{"compound": "V2PdAgS4", "space_group": "P-3m1", "system": "(11-20) surface, 4.7 Å film", "method": "HSE06", "N(E) within ~0.2 eV of EF [states/eV per atom]": 0.366}